Relaxed structures from a DFT study of Sr on Ta's site in Ta2O5 (C2/c)

They can include metastable forms and reference structures, such as a clean host or a free molecule. Learned potentials proposed many of the starting structures, and made any amorphous part.

A periodic cell (O50SrTa19, charge +3), relaxed in r2SCAN with forces of up to 0.27 eV/Å left:
70
Lattice="6.4114 -7.3006 0.0282 -7.7548 -2.4335 5.341 -5.068 -7.3006 -5.3974" pbc="T T T"
Ta -3.508 -10.856 -4.097
Ta -0.883 -13.612 -4.036
O -5.608 -6.956 -4.007
O -1.682 -10.178 -3.399
O -1.866 -15.047 -3.271
O 1.43 -11.893 -3.077
O -4.213 -9.396 -2.987
O -7.165 -10.048 -2.552
O -0.886 -12.52 -2.499
O -0.8 -7.601 -2.536
O -3.273 -11.708 -2.106
O 3.183 -9.455 -2.013
O -3.279 -6.926 -1.927
Ta -1.498 -6.096 -1.483
Ta -1.339 -10.92 -1.445
Ta -7.835 -8.585 -1.433
Ta -4.266 -8.472 -1.378
Ta -4.126 -13.12 -1.312
O -6.018 -12.851 -1.281
O 0.429 -10.219 -1.345
O -6.089 -7.848 -1.344
O 0.338 -5.415 -1.346
Ta 2.102 -6.029 -1.237
Ta 2.223 -10.767 -0.968
O -8.748 -12.003 -0.793
O -2.419 -9.391 -0.757
O 4.015 -6.898 -0.659
O -2.698 -14.386 -0.619
O -2.427 -4.469 -0.64
O 1.383 -2.892 -0.396
O -4.922 -5.191 -0.307
O -4.88 -10.049 -0.225
O 1.512 -7.529 -0.035
O -1.544 -11.927 0.083
O -1.416 -2.108 0.132
O -7.853 -9.476 0.166
O -1.419 -6.998 0.182
O -7.553 -14.31 0.375
O -10.225 -10.513 0.487
O -3.942 -7.705 0.643
O 2.557 -5.146 0.624
O -4.04 -12.635 0.667
O -3.969 -2.754 0.709
Sr -11.246 -8.538 0.801
O -6.459 -13.786 1.089
Ta -8.504 -10.988 1.233
Ta -2.104 -8.508 1.163
O -6.776 -6.841 1.223
Ta -1.895 -3.616 1.207
O -6.679 -11.641 1.307
O -0.36 -9.322 1.285
Ta -5.024 -6.171 1.266
Ta -8.535 -6.081 1.293
Ta -4.914 -10.878 1.409
O -0.203 -4.377 1.388
Ta 1.308 -8.473 1.544
O -2.957 -5.249 1.908
O -3.103 -10.105 2.001
O -9.488 -7.511 2.118
O -5.486 -4.654 2.363
O -5.636 -9.482 2.535
O 0.703 -7.069 2.687
O -8.41 -5.035 2.803
O -2.059 -7.728 2.865
O -4.555 -6.991 3.275
O -4.645 -2.149 3.373
Ta -2.733 -6.041 3.603
Ta -2.657 -10.824 3.907
Ta -5.549 -3.787 4.021
O -0.877 -10.191 4.103

A periodic cell (O120SrTa47, charge +3), relaxed in r2SCAN with forces of up to 0.25 eV/Å left:
168
Lattice="-12.8228 0 -0.0563 -3.7247 7.3006 -10.7666 -3.7247 -7.3006 -10.7666" pbc="T T T"
O -7.976 0.395 -20.147
O -10.618 -0.483 -19.502
O -13.08 0.246 -19.084
O -15.994 -0.305 -18.769
O -12.109 -2.132 -18.199
O -18.486 0.374 -18.17
Ta -16.718 1.252 -17.787
Ta -10.232 -1.271 -17.57
O -14.874 1.92 -17.61
Ta -6.66 -1.158 -17.503
O -8.469 -0.546 -17.521
Ta -13.119 1.249 -17.532
O -17.642 -2.078 -16.918
O -11.232 0.309 -16.909
O -17.69 2.815 -16.901
O -13.768 -0.281 -16.465
O -7.329 2.14 -16.403
O -7.325 -2.702 -16.327
O -16.582 0.372 -16.076
O -10.212 2.721 -16.056
O -10.232 -2.201 -15.989
O -12.71 2.034 -15.578
O -12.75 -2.778 -15.508
O -6.311 -0.347 -15.506
Ta -17.236 -1.083 -15.086
Ta -10.866 1.178 -15.013
Ta -10.948 -3.687 -14.9
O -15.512 -1.929 -14.882
Ta -13.756 -1.171 -14.878
O -9.084 0.479 -14.891
O -15.467 2.874 -14.861
Ta -17.185 3.593 -14.931
O -9.156 -4.395 -14.835
Ta -7.41 -3.675 -14.797
Ta -7.327 1.198 -14.787
Ta -13.669 3.604 -14.823
O -5.429 -2.771 -14.183
O -11.885 -0.364 -14.23
O -5.468 2.103 -14.195
O -11.865 4.468 -14.243
O -14.394 5.084 -13.759
O -14.396 0.294 -13.719
O -7.966 2.705 -13.674
O -7.96 -2.174 -13.637
O -14.471 -4.653 -13.518
O -17.302 -0.286 -13.409
O -10.866 2.095 -13.404
O -17.265 4.627 -13.394
O -17.299 -5.186 -13.303
O -10.906 -2.699 -13.346
O -13.393 -1.989 -12.932
O -13.36 2.741 -12.861
O -6.952 -4.493 -12.75
O -6.97 0.35 -12.843
O -6.978 5.249 -12.785
Ta -5.173 -3.514 -12.478
Ta -11.478 -1.108 -12.304
Ta -11.483 3.589 -12.272
Ta -11.61 -6.154 -12.229
Ta -14.284 -3.403 -12.174
O -9.725 -0.445 -12.167
Ta -5.12 1.228 -12.248
O -16.172 1.92 -12.209
O -9.736 4.348 -12.189
Ta -5.087 6.114 -12.196
O -9.848 -5.345 -12.11
O -16.184 -3.076 -12.083
Ta -7.957 -1.185 -12.08
Ta -14.383 1.237 -12.127
Ta -7.961 3.65 -12.081
Ta -14.375 5.9 -12.095
Ta -8.071 -5.994 -11.966
O -12.511 5.108 -11.612
O -6.126 -2.109 -11.47
O -12.557 0.348 -11.54
O -6.148 2.773 -11.501
O -12.833 -4.622 -11.43
O -15.108 4.403 -11.06
O -8.676 -2.668 -10.972
O -15.046 -0.32 -11.028
O -8.671 2.158 -10.96
O -8.631 7.053 -10.916
O -11.667 -2.179 -10.788
O -5.149 0.293 -10.658
O -11.527 2.668 -10.667
O -11.576 -7.06 -10.643
O -5.158 5.128 -10.645
O -4.935 -4.542 -10.392
O -14.205 -2.891 -10.163
O -13.962 6.582 -10.247
Sr -14.983 -6.051 -10.056
O -7.629 -5.135 -10.148
O -7.654 -0.337 -10.132
O -14.066 2.029 -10.139
O -7.661 4.495 -10.126
O -3.837 -4.026 -9.662
Ta -12.204 -3.621 -9.553
Ta -12.222 1.213 -9.554
Ta -5.961 -6.324 -9.472
O -10.443 -4.334 -9.495
Ta -5.856 -1.156 -9.517
O -10.458 0.453 -9.479
Ta -5.833 3.606 -9.529
O -10.463 5.249 -9.55
Ta -12.276 5.984 -9.55
Ta -8.674 -3.591 -9.382
O -4.056 -1.822 -9.417
Ta -15.065 -1.177 -9.403
Ta -8.703 1.212 -9.382
O -4.062 2.883 -9.426
Ta -15.11 3.573 -9.402
Ta -8.753 5.976 -9.378
O -6.817 -2.754 -8.805
O -13.262 -0.368 -8.823
O -6.857 2.075 -8.789
O -13.242 4.414 -8.814
O -13.188 -5.083 -8.743
O -3.679 -4.609 -8.512
O -9.341 -2.112 -8.282
O -2.91 5.117 -8.277
O -2.938 0.276 -8.226
O -9.385 2.668 -8.247
O -5.955 -5.178 -7.962
O -12.196 -2.621 -8.021
O -5.829 -0.249 -7.928
O -12.236 2.108 -7.95
O -5.845 4.54 -7.941
O -8.343 -4.49 -7.455
O -14.766 -2.158 -7.5
O -8.337 0.35 -7.417
O -14.759 2.748 -7.435
Ta -6.508 -3.634 -6.868
Ta -12.887 -1.174 -6.865
Ta -12.934 3.642 -6.867
O -4.692 -2.952 -6.791
Ta -6.518 1.253 -6.822
O -11.159 4.353 -6.785
Ta -9.346 -1.181 -6.677
O -11.13 -0.479 -6.729
O -4.729 1.938 -6.719
Ta -9.395 3.637 -6.672
Ta -2.966 1.222 -6.632
Ta -2.913 -3.467 -6.359
O -7.501 -2.072 -6.112
O -13.931 0.33 -6.107
O -7.548 2.769 -6.083
O -9.987 -2.745 -5.635
O -3.604 -0.284 -5.516
O -10.057 2.167 -5.498
O -12.934 -2.196 -5.324
O -6.518 0.276 -5.254
O -12.929 2.703 -5.264
O -2.644 -2.74 -4.669
O -9.028 -0.356 -4.717
O -2.61 2.087 -4.686
Ta -7.164 -1.247 -4.168
Ta -13.583 1.208 -4.172
O -11.833 0.467 -4.062
O -5.384 -1.917 -4.034
Ta -10.057 1.165 -3.95
Ta -3.668 -1.085 -3.842
O -8.24 2.084 -3.362
O -1.777 -0.331 -3.35
O -4.332 0.383 -2.845
O -7.195 -0.292 -2.567
O -9.722 0.294 -2.005
O -12.398 -0.505 -1.311
O -2.417 0.408 -0.688

A periodic cell (O50SrTa19, charge +3), relaxed in r2SCAN with forces of up to 0.70 eV/Å left:
70
Lattice="6.4114 -7.3006 0.0282 -7.7548 -2.4335 5.341 -5.068 -7.3006 -5.3974" pbc="T T T"
Ta -0.829 -13.361 -4.049
Ta -3.61 -10.877 -3.991
O -5.49 -7.028 -3.539
O -1.764 -10.104 -3.35
O -1.874 -14.898 -3.318
O 2.033 -11.839 -2.804
O -4.295 -9.481 -2.826
O -4.409 -7.059 -2.749
O -7.171 -9.955 -2.552
O -0.731 -12.396 -2.507
O -1.01 -7.512 -2.486
O -3.216 -11.746 -2.09
O 3.172 -9.385 -1.962
O -4.965 -14.826 -1.697
Ta -1.332 -10.826 -1.414
Ta -7.932 -8.526 -1.419
Ta -1.202 -5.895 -1.405
O -6.046 -12.562 -1.324
Ta 2.174 -11.026 -1.247
O 0.402 -10.173 -1.22
Ta 2.261 -6.091 -1.203
O 0.514 -5.263 -1.192
Ta -4.21 -12.978 -1.145
Ta -4.488 -8.735 -1.086
O -6.183 -7.868 -1.147
O -8.824 -11.938 -0.721
O -2.49 -9.359 -0.731
O -2.407 -4.508 -0.663
O -2.654 -14.294 -0.588
O 4.005 -6.964 -0.605
O 1.403 -2.811 -0.253
O -5.006 -10.246 -0.173
O -4.932 -5.193 -0.175
O 1.485 -7.539 -0.076
O -7.564 -14.515 0.121
O -1.55 -11.899 0.082
O -1.491 -7.001 0.082
O -1.407 -2.166 0.147
O -7.895 -9.458 0.166
O -10.294 -10.316 0.532
O -3.977 -7.691 0.562
O -4.082 -12.639 0.74
Sr -11.366 -8.207 0.676
O -3.899 -2.808 0.714
O 2.583 -5.174 0.753
Ta -2.099 -8.521 1.184
Ta -8.615 -10.911 1.274
Ta -8.409 -6.113 1.269
Ta -2.041 -3.673 1.3
O -6.786 -11.661 1.413
O -0.329 -9.207 1.359
Ta 1.503 -8.66 1.39
O -6.675 -6.807 1.375
Ta -4.894 -6.069 1.435
O -0.275 -4.393 1.404
Ta -5.058 -11.005 1.629
O -3.149 -10.045 2.004
O -3.063 -5.219 2.011
O -9.367 -7.544 2.129
O -5.696 -9.427 2.531
O -5.591 -4.596 2.462
O 0.752 -6.971 2.583
O -2.125 -7.537 2.757
O -8.419 -5.039 2.785
O -4.637 -2.11 3.347
O -4.532 -6.987 3.383
Ta -2.682 -10.922 3.94
Ta -2.71 -6.107 3.994
Ta -5.606 -3.71 4.108
O -0.94 -10.162 4.172

A periodic cell (O50SrTa19, charge +3), relaxed in r2SCAN with forces of up to 0.11 eV/Å left:
70
Lattice="6.4114 -7.3006 0.0282 -7.7548 -2.4335 5.341 -5.068 -7.3006 -5.3974" pbc="T T T"
Ta -1.037 -13.046 -4.282
Sr -4.407 -6.927 -3.995
Ta -3.715 -10.8 -3.932
O -0.352 -14.834 -3.755
O -1.758 -10.077 -3.403
O -1.76 -14.834 -3.297
O 2.342 -11.827 -2.989
O -4.283 -9.285 -2.878
O -0.696 -12.393 -2.571
O -7.139 -9.942 -2.592
O -0.823 -7.514 -2.591
O -3.22 -11.781 -2.035
O 3.162 -9.388 -1.997
O -3.246 -6.98 -1.772
Ta -1.323 -10.808 -1.568
O 0.468 -10.214 -1.452
O -5.981 -12.715 -1.395
Ta -7.756 -8.497 -1.383
Ta 2.023 -6.063 -1.353
O 0.262 -5.395 -1.434
Ta -4.171 -13.293 -1.26
O -5.995 -7.758 -1.271
Ta 2.217 -10.967 -1.193
Ta -1.497 -6.231 -1.247
Ta -4.256 -8.526 -1.104
O -8.797 -11.891 -0.783
O -2.369 -9.391 -0.682
O 3.909 -6.913 -0.712
O -2.399 -4.551 -0.718
O -2.367 -14.228 -0.596
O -4.93 -10.063 -0.156
O -4.899 -5.169 -0.198
O 1.433 -2.689 -0.165
O 1.454 -7.544 -0.11
O -7.64 -14.381 0.098
O -1.19 -11.705 0.136
O -1.411 -2.232 0.083
O -4.804 -14.71 0.186
O -7.697 -9.447 0.154
O -1.301 -7.055 0.328
O -10.175 -10.203 0.469
O -3.794 -12.386 0.587
O 2.306 -5.13 0.644
O -3.918 -2.785 0.603
O -3.885 -7.699 0.76
Ta -8.334 -5.77 1.063
O -6.739 -11.752 1.239
Ta -8.522 -10.912 1.175
Ta -2.116 -8.609 1.339
O -6.723 -6.807 1.302
Ta -2.073 -3.649 1.261
Ta -5.027 -11.034 1.437
O -0.314 -9.335 1.367
Ta 1.384 -8.58 1.415
Ta -4.966 -6.106 1.436
O -0.327 -4.374 1.397
O -10.684 -7.348 1.473
O -3.113 -10.107 2.021
O -3.053 -5.245 1.992
O -5.689 -9.499 2.453
O -5.583 -4.592 2.465
O 0.925 -7.107 2.64
O -8.509 -5.118 2.777
O -2.047 -7.648 2.895
O -4.611 -6.977 3.341
O -4.535 -2.088 3.32
Ta -2.788 -10.907 3.937
Ta -2.695 -6.045 3.857
Ta -5.574 -3.609 4.067
O -0.981 -10.202 4.186

A periodic cell (O120SrTa47, charge +3), relaxed in r2SCAN with forces of up to 0.12 eV/Å left:
168
Lattice="-12.8228 0 -0.0563 -3.7247 7.3006 -10.7666 -3.7247 -7.3006 -10.7666" pbc="T T T"
Sr -19.649 0.363 -20.143
O -9.153 -0.247 -19.926
O -10.563 -0.26 -19.474
O -12.969 0.24 -19.031
O -16.046 -0.157 -18.801
O -12.049 -2.077 -18.181
O -18.453 0.297 -17.937
O -14.89 1.87 -17.59
Ta -10.186 -1.23 -17.491
Ta -13.116 1.254 -17.468
O -8.394 -0.531 -17.389
Ta -16.705 1.089 -17.438
Ta -6.633 -1.284 -17.258
O -11.219 0.332 -16.856
O -17.607 2.762 -16.941
O -17.611 -2.111 -16.79
O -13.757 -0.273 -16.357
O -7.288 2.129 -16.348
O -7.328 -2.795 -16.238
O -10.206 2.753 -16.06
O -10.196 -2.176 -15.943
O -16.531 0.247 -15.866
O -12.726 2.086 -15.559
O -12.72 -2.751 -15.462
O -6.289 -0.4 -15.352
Ta -10.858 1.264 -14.992
O -9.1 0.516 -14.851
O -15.503 2.913 -14.871
Ta -17.252 3.641 -14.929
O -9.164 -4.413 -14.765
Ta -10.941 -3.674 -14.842
O -15.513 -1.993 -14.784
Ta -17.301 -1.301 -14.829
Ta -13.779 -1.205 -14.773
Ta -13.727 3.649 -14.774
Ta -7.323 1.205 -14.73
Ta -7.402 -3.745 -14.648
O -11.899 -0.318 -14.196
O -5.473 2.094 -14.157
O -11.899 4.522 -14.209
O -5.491 -2.844 -14.074
O -14.43 5.127 -13.684
O -7.99 -2.176 -13.594
O -14.408 0.281 -13.641
O -7.986 2.702 -13.636
O -14.461 -4.65 -13.492
O -10.893 2.161 -13.38
O -17.283 4.654 -13.404
O -17.317 -5.17 -13.338
O -10.908 -2.674 -13.284
O -17.296 -0.312 -13.285
O -13.388 -2.062 -12.804
O -6.979 0.355 -12.781
O -13.391 2.786 -12.838
O -7 5.217 -12.817
O -7.024 -4.559 -12.737
Ta -11.503 -1.018 -12.369
Ta -11.603 -6.085 -12.193
O -9.846 -5.343 -12.167
Ta -5.141 -3.638 -12.225
O -9.741 -0.405 -12.199
Ta -5.152 1.257 -12.194
O -16.208 1.984 -12.191
Ta -11.544 3.657 -12.24
O -9.769 4.377 -12.163
Ta -5.198 6.132 -12.215
Ta -8.109 -6.14 -12.116
O -16.212 -2.943 -12.129
Ta -14.434 1.282 -12.081
Ta -8.007 3.663 -12.053
Ta -14.421 6.065 -12.078
Ta -14.387 -3.527 -12.035
Ta -7.98 -1.189 -12.037
O -12.568 5.179 -11.55
O -12.584 0.384 -11.507
O -6.182 2.774 -11.452
O -12.587 -4.465 -11.383
O -6.168 -2.13 -11.441
O -15.125 -0.196 -10.959
O -15.115 4.565 -10.956
O -8.722 -2.636 -10.916
O -8.687 2.181 -10.924
O -8.704 7.012 -10.931
O -11.554 2.707 -10.662
O -5.173 5.069 -10.717
O -11.509 -7.023 -10.633
O -15.004 -4.973 -10.592
O -4.985 -4.68 -10.61
O -11.412 -1.901 -10.63
O -5.159 0.299 -10.613
O -13.975 6.812 -10.257
O -14.02 -2.596 -10.187
O -7.864 -5.151 -10.135
O -7.663 -0.324 -10.093
O -14.074 2.12 -10.118
O -7.672 4.532 -10.101
Ta -12.149 -3.3 -9.736
Ta -6.152 -5.761 -9.621
Ta -12.335 6.095 -9.568
O -10.536 -4.311 -9.461
Ta -5.832 -1.183 -9.505
Ta -12.236 1.23 -9.539
Ta -5.83 3.635 -9.505
O -10.518 5.295 -9.495
O -4.058 -1.91 -9.428
Ta -15.144 -1.126 -9.37
O -10.461 0.522 -9.441
O -4.05 2.961 -9.364
Ta -15.09 3.651 -9.355
Ta -8.81 5.976 -9.379
O -14.465 -4.902 -9.279
Ta -8.815 -3.515 -9.296
Ta -8.692 1.224 -9.348
O -6.87 -2.763 -8.795
O -13.259 -0.309 -8.794
O -6.843 2.107 -8.754
O -13.255 4.527 -8.752
O -15.615 -4.526 -8.431
O -9.422 -2.055 -8.233
O -2.96 0.343 -8.214
O -9.351 2.721 -8.217
O -2.915 5.249 -8.216
O -5.802 -5.085 -7.957
O -12.315 -2.73 -7.983
O -12.227 2.173 -7.952
O -5.842 4.654 -7.958
O -5.836 -0.26 -7.915
O -14.775 -2.059 -7.453
O -8.352 -4.486 -7.443
O -8.348 0.383 -7.388
O -14.757 2.815 -7.402
Ta -6.513 -3.557 -6.858
Ta -12.937 -1.191 -6.869
O -4.672 -2.976 -6.808
Ta -6.51 1.257 -6.805
Ta -12.877 3.66 -6.835
O -11.163 -0.461 -6.747
O -4.734 1.967 -6.697
O -11.121 4.401 -6.733
Ta -2.899 -3.61 -6.598
Ta -9.392 -1.112 -6.603
Ta -2.959 1.284 -6.613
Ta -9.342 3.686 -6.65
O -7.513 -2.048 -6.107
O -13.939 0.349 -6.111
O -7.522 2.8 -6.045
O -10.015 -2.686 -5.584
O -3.616 -0.284 -5.562
O -10.044 2.206 -5.494
O -12.925 -2.169 -5.304
O -12.904 2.685 -5.261
O -6.518 0.288 -5.239
O -2.595 -2.808 -4.775
O -9.027 -0.321 -4.705
O -2.615 2.061 -4.663
Ta -13.583 1.19 -4.175
O -5.396 -1.96 -4.093
Ta -7.16 -1.222 -4.128
Ta -3.628 -1.241 -3.996
O -11.819 0.467 -4.035
Ta -10.063 1.214 -3.943
O -1.803 -0.354 -3.395
O -8.238 2.114 -3.357
O -4.365 0.257 -2.938
O -7.179 -0.26 -2.556
O -9.686 0.339 -2.023
O -12.501 -0.468 -1.214
O -2.527 0.393 -0.754

A periodic cell (O50SrTa19, charge +2, atomic moments summing to 0.9 μB), relaxed in r2SCAN with forces of up to 0.51 eV/Å left:
70
Lattice="6.4114 -7.3006 0.0282 -7.7548 -2.4335 5.341 -5.068 -7.3006 -5.3974" pbc="T T T"
Ta -0.786 -13.476 -4.112
Ta -3.593 -10.875 -4.015
O -5.713 -7.181 -3.973
O -1.732 -10.117 -3.359
O -2.009 -14.85 -3.25
O -4.254 -9.428 -2.851
O 1.987 -11.716 -2.801
O -0.699 -12.434 -2.536
O -7.197 -9.951 -2.545
O -0.75 -7.597 -2.479
O -3.234 -11.754 -2.073
O 3.189 -9.348 -1.968
O -3.274 -6.959 -1.868
Ta -1.251 -10.937 -1.471
Ta -1.5 -6.091 -1.47
Ta -7.901 -8.509 -1.438
O -6.02 -12.674 -1.281
Ta -4.364 -8.436 -1.292
O -6.141 -7.753 -1.315
O 0.319 -5.36 -1.272
Ta -4.173 -13.019 -1.168
Ta 2.197 -10.94 -1.247
O 0.409 -10.151 -1.19
Ta 2.061 -6.025 -1.176
O -8.788 -11.888 -0.699
O -2.386 -9.413 -0.712
O -2.746 -14.343 -0.588
O 3.921 -6.98 -0.623
O -2.431 -4.501 -0.605
O 1.396 -2.793 -0.262
O -4.881 -9.999 -0.14
O 1.45 -7.548 -0.071
O -4.901 -5.147 -0.13
O -7.663 -14.46 0.139
O -1.511 -11.967 0.054
O -1.422 -2.232 0.137
O -7.847 -9.421 0.155
O -1.423 -7.004 0.207
O -10.239 -10.318 0.552
O -4.038 -12.569 0.715
O -3.902 -7.681 0.703
O 2.448 -5.152 0.683
O -3.906 -2.78 0.766
Sr -11.494 -8.36 0.927
Ta -2.088 -8.632 1.023
O -6.717 -11.65 1.295
Ta -8.522 -10.93 1.257
Ta -8.453 -6.108 1.308
Ta -2.041 -3.716 1.318
O -0.337 -9.265 1.367
Ta 1.486 -8.629 1.425
O -6.688 -6.8 1.357
Ta -4.904 -6.097 1.434
Ta -5.009 -10.87 1.502
O -0.272 -4.37 1.462
O -3.102 -10.005 2.057
O -9.408 -7.551 2.116
O -3.002 -5.293 2.052
O -5.526 -4.629 2.532
O -5.688 -9.422 2.557
O 0.549 -7.074 2.703
O -8.444 -5.022 2.784
O -1.746 -7.637 2.942
O -4.446 -7.037 3.376
O -4.659 -2.088 3.386
O -0.465 -7.848 3.499
Ta -2.758 -10.898 3.975
Ta -2.782 -6.062 4.037
Ta -5.632 -3.657 4.127
O -0.969 -10.194 4.157

A periodic cell (O50SrTa19, charge +3), relaxed in HSE06 with forces of up to 0.22 eV/Å left:
70
Lattice="6.4114 -7.3006 0.0282 -7.7548 -2.4335 5.341 -5.068 -7.3006 -5.3974" pbc="T T T"
Ta -0.787 -13.542 -4.077
Ta -3.508 -10.839 -4.104
O -5.625 -7 -4.017
O -1.71 -10.114 -3.411
O -1.907 -14.905 -3.257
O -4.194 -9.374 -2.938
O -7.161 -9.923 -2.592
O -1.036 -7.501 -2.619
O -0.738 -12.435 -2.539
O -3.225 -11.751 -2.131
O 3.152 -9.443 -2.053
O -3.559 -6.644 -1.772
O -4.558 -5.667 -1.668
O -5.976 -12.349 -1.592
Ta -1.282 -10.94 -1.523
Ta -1.349 -5.976 -1.455
O 0.51 -10.315 -1.374
Ta -7.868 -8.485 -1.436
Ta -4.224 -13.009 -1.281
Ta -4.375 -8.671 -1.251
O -6.098 -7.845 -1.318
O 0.399 -5.373 -1.298
Ta 2.149 -6.138 -1.141
Ta 2.305 -10.692 -0.915
O -8.756 -11.952 -0.831
O -2.451 -9.379 -0.783
O 3.989 -6.931 -0.667
O -2.665 -14.318 -0.599
O -2.438 -4.461 -0.628
O -6.423 -14.512 -0.399
O 1.422 -2.837 -0.384
O -4.859 -5.264 -0.327
O -4.958 -10.127 -0.214
O -1.537 -11.89 0.032
O 1.472 -7.542 -0.006
O -7.833 -9.447 0.127
O -1.464 -7.037 0.062
O -1.474 -2.176 0.06
O -7.697 -14.261 0.224
O -10.222 -10.404 0.418
O -3.998 -7.724 0.598
O 2.523 -5.123 0.625
O -4.085 -12.614 0.654
O -3.983 -2.714 0.746
Sr -11.305 -8.456 0.958
Ta -2.118 -8.572 1.103
Ta -8.538 -10.941 1.169
Ta -8.475 -6.065 1.23
O -6.727 -11.67 1.315
O -0.351 -9.256 1.314
O -6.701 -6.777 1.292
O -0.196 -4.311 1.328
Ta -1.934 -3.654 1.307
Ta -5.018 -10.938 1.496
Ta -4.91 -6.279 1.574
Ta 1.293 -8.394 1.658
O -3.139 -10.069 1.998
O -3.002 -5.215 1.96
O -9.449 -7.428 2.147
O -5.5 -4.586 2.285
O -5.67 -9.486 2.568
O -2.181 -7.556 2.644
O -8.439 -4.988 2.723
O 0.614 -7.058 2.8
O -4.601 -6.995 3.306
O -4.617 -2.113 3.342
Ta -2.516 -6.058 3.808
Ta -2.601 -10.853 3.918
Ta -5.502 -3.791 3.994
O -7.265 -2.919 4.034

A periodic cell (O50SrTa19, charge +2, net moment 1 μB), relaxed in HSE06 with forces of up to 0.33 eV/Å left:
70
Lattice="6.4114 -7.3006 0.0282 -7.7548 -2.4335 5.341 -5.068 -7.3006 -5.3974" pbc="T T T"
Ta -0.782 -13.551 -4.075
Ta -3.519 -10.847 -4.074
O -5.609 -6.991 -4.072
O -1.714 -10.113 -3.386
O -1.89 -14.921 -3.253
O -4.213 -9.399 -2.902
O -7.161 -9.922 -2.579
O -0.934 -7.508 -2.59
O -0.733 -12.455 -2.527
O -3.227 -11.762 -2.121
O 3.133 -9.524 -2.055
O -4.307 -5.605 -2.128
O -3.483 -6.599 -1.88
O -6.009 -12.37 -1.605
Ta -1.279 -10.951 -1.519
Ta -1.296 -5.968 -1.454
O 0.495 -10.299 -1.406
Ta -7.87 -8.488 -1.427
Ta -4.263 -13.014 -1.31
O -6.096 -7.831 -1.313
O 0.44 -5.331 -1.299
Ta -4.408 -8.725 -1.197
Ta 2.212 -6.047 -1.191
Ta 2.244 -10.851 -0.887
O -8.767 -11.929 -0.791
O -2.456 -9.396 -0.78
O 3.987 -6.944 -0.67
O -2.674 -14.329 -0.6
O -2.407 -4.489 -0.597
O -6.499 -14.509 -0.439
O 1.399 -2.796 -0.315
O -4.967 -10.166 -0.181
O -1.547 -11.892 0.043
O 1.485 -7.475 0.013
O -1.455 -7.053 0.035
O -4.972 -5.081 -0.027
O -7.828 -9.456 0.13
O -1.452 -2.179 0.076
O -7.746 -14.26 0.23
O -10.229 -10.386 0.503
O -4.108 -12.659 0.641
O -3.979 -7.696 0.554
O 2.539 -5.111 0.639
O -3.962 -2.704 0.724
Sr -11.292 -8.39 0.818
Ta -2.113 -8.581 1.101
Ta -8.532 -10.944 1.193
Ta -8.491 -6.075 1.221
O -6.729 -11.7 1.31
O -0.341 -9.255 1.296
O -6.74 -6.807 1.285
O -0.208 -4.328 1.341
Ta -1.943 -3.651 1.312
Ta -4.96 -6.184 1.444
Ta -5.023 -11.003 1.569
Ta 1.325 -8.397 1.596
O -3.145 -10.073 2.001
O -3.023 -5.188 1.976
O -9.431 -7.463 2.136
O -5.57 -4.66 2.465
O -5.669 -9.511 2.586
O -2.154 -7.541 2.61
O -8.454 -5 2.723
O 0.632 -7.07 2.789
O -4.547 -6.992 3.316
O -4.621 -2.102 3.368
Ta -2.597 -6.064 3.791
Ta -2.614 -10.874 3.926
O -0.88 -10.198 4.076
Ta -5.512 -3.743 4.055
